Calculations on the point defect Cl(C) in 4H-carborundum (4H polytype, charge -1, on the C site with 4 Si at 1.88 to 1.90 Å, atom: C with 4 Si at 1.86 to 1.89 Å, 5.4 Å from the defect) with r²SCAN yield a ground-state q_Bader(C) of -2.75 e and a Bader charge difference Δq of C (defective minus pristine crystal) of -0.02 e.
Calculations on B on Si's site next to C on O's site in α-quartz SiO2 [P3221] (charge +1, atom: C with 1 O at 1.28 Å, 1 B at 1.59 Å and 1 Si at 1.98 Å, part of the defect) with r²SCAN yield a ground-state q_Bader(C) of -0.18 e.
With r2SCAN on r2SCAN+rVV10 geometries, we obtain for a C atom (in C3H7Cl2Si; bonded to 3 H and C) of reacted Si(nPr)Cl3 (split into C3H7Cl2Si (on Hf and O) and Cl (on Hf)) on hydroxylated (1̄11) surface of monoclinic HfO₂ with 2.3 terminal and 2.3 bridging OH groups per nm² (adsorbed at a surface density of 0.76 × 10¹⁴ per cm²) (remark: other products may be lower) a ground-state partial charge on C from Bader analysis of 0.03 e, a QTAIM charge of C in the presence of the core hole, including the hole's charge of -1.11 e and a screening electrons gained by the adsorbate with the core hole (Bader count, which overstates charge transfer) of 0.11.
With r2SCAN on r2SCAN+rVV10 geometries, we obtain for a C atom (in CH3; bonded to 3 H, and to Si of the surface) of reacted GaMe3 (split into C2H6ClGa (with Cl from the slab, with no bond to the surface) and CH3 (on Si)) on Si(100)-(2×1), with one Cl on each dimer atom (coverage 0.85 per nm²) (remark: other products may be lower) a ground-state partial charge on C from Bader analysis of -0.79 e, a QTAIM charge of C in the presence of the core hole, including the hole's charge of -1.48 e and a screening electrons gained by the adsorbate with the core hole (Bader count, which overstates charge transfer) of 0.31.
With r2SCAN on r2SCAN+rVV10 geometries, we obtain for a C atom (bonded to H, N and C, and to Mo of the surface; one of 2 alike) of intact adsorbed pyrrole on clean Mo(110) (adsorbed at a surface density of 0.89 × 10¹⁴ per cm²) a ground-state partial charge on C from Bader analysis of 0.03 e, a QTAIM charge of C in the presence of the core hole, including the hole's charge of -0.83 e and a screening electrons gained by the adsorbate with the core hole (Bader count, which overstates charge transfer) of 0.80.
Calculations on a C atom (in CH3Zn; bonded to 3 H and Zn) of reacted ZnMe2 (split into CH3Zn (on Ru) and CH3 (on Ru)) on clean Ru(0001) (adsorbed at a surface density of 0.99 × 10¹⁴ per cm²) with r2SCAN on r2SCAN+rVV10 geometries (remark: other products may be lower; a charge-transfer final state, so the main line may lie higher) yield a QTAIM charge of C in the presence of the core hole, including the hole's charge of -1.17 e and a screening electrons gained by the adsorbate with the core hole (Bader count, which overstates charge transfer) of 0.65.
With r2SCAN on r2SCAN+rVV10 geometries, we obtain for a C atom (bonded to H, 2 C and Mg; one of 6 alike) of intact adsorbed MgCp2 on a-Si₃N₄ surface at coverages of 4.3 nm⁻² for NH₂ and 4.3 nm⁻² for NH (adsorbed at a surface density of 0.86 × 10¹⁴ per cm²) (remark: one small patch, and a learned potential made the glass; the surface is metastable, as it has a lower form; partly dissociated, with a bond stretched by over 18%) a ground-state partial charge on C from Bader analysis of -0.21 e, a QTAIM charge of C in the presence of the core hole, including the hole's charge of -1.30 e, a screening electrons gained by the adsorbate with the core hole (Bader count, which overstates charge transfer) of 0.09 and a peak-to-peak variation of the initial-state carbon 1s shift among like atoms of 0.44 eV.
With r2SCAN on r2SCAN+rVV10 geometries, we obtain for a C atom (bonded to 2 H, O and C) of intact adsorbed EtOH on clean Ir(111) (adsorbed at a surface density of 0.98 × 10¹⁴ per cm²) a ground-state partial charge on C from Bader analysis of 0.41 e, a QTAIM charge of C in the presence of the core hole, including the hole's charge of -0.61 e and a screening electrons gained by the adsorbate with the core hole (Bader count, which overstates charge transfer) of 0.38.
With r2SCAN on r2SCAN+rVV10 geometries, we obtain for a C atom (bonded to 3 H and C; one of 2 alike) of intact adsorbed iPrOH on bare amorphous InGaZnO4 (coverage 0.86 per nm²) (remark: one small patch, and a learned potential made the glass) a ground-state partial charge on C from Bader analysis of 0.08 e, a QTAIM charge of C in the presence of the core hole, including the hole's charge of -1.13 e, a screening electrons gained by the adsorbate with the core hole (Bader count, which overstates charge transfer) of 0.10 and a peak-to-peak variation of the initial-state carbon 1s shift among like atoms of 0.12 eV.
Calculations on a C atom (in C2H3O2; bonded to 3 H and C) of reacted acetic acid (split into C2H3O2 (on Al) and H (on O)) on bare α-Al2O3(0001) (coverage 0.73 per nm²) with r2SCAN on r2SCAN+rVV10 geometries (remark: other products may be lower) yield a ground-state partial charge on C from Bader analysis of -0.05 e, a QTAIM charge of C in the presence of the core hole, including the hole's charge of -1.08 e and a screening electrons gained by the adsorbate with the core hole (Bader count, which overstates charge transfer) of 0.08.
With r2SCAN on r2SCAN+rVV10 geometries, we obtain for a C atom (in C4O4W; bonded to O and W; one of 3 alike) of reacted W(CO)6 (split into C4O4W (on Al and Ru) and 2 × CO (on Ru)) on bare, unpassivated (110) RuAl (adsorbed at a surface density of 1.00 × 10¹⁴ per cm²) (remark: other products may be lower) a ground-state partial charge on C from Bader analysis of 0.56 e, a QTAIM charge of C in the presence of the core hole, including the hole's charge of -0.09 e and a screening electrons gained by the adsorbate with the core hole (Bader count, which overstates charge transfer) of 0.87.